Calculated properties

Compound, Symmetry, System, Theory, Electron work function [eV]
tetragonal Al₂BAs₃, I4̄m2, "(100) slab, film 9.4 angstroms in thickness", DFT-LDA, 5.0
hexagonal V₄C₂PS, P6̄m2, "(112̄0) slab, film 7.6 angstroms in thickness", rMS-RPBEl, 4.8
trigonal KFeMo₂O₈, P3̄m1, "(101̄0) slab, film 4.9 angstroms in thickness", LDA+U, 5.2
rhombohedral Ba₂CuZn, R3m, "(112̄0) slab, film 4.5 angstroms in thickness", HSE06 hybrid DFT, 2.4
trigonal ordered NbW₀.₅Mo₀.₅C₂, P3m1, "(112̄0) slab, film 5.9 angstroms in thickness", HSE06 hybrid DFT, 4.0
CsCl-type ThSe, -, "(110) slab, film 5.1 angstroms in thickness", HSE06 hybrid DFT, 2.4
trigonal Ti₂C, P3̄m1, "(101̄0) slab, film 10.5 angstroms in thickness", DFT (PBEsol), 2.8
Rh2Pt5, C2/m, "(001) surface, 12.2 Å film", DFT (PBEsol), 5.4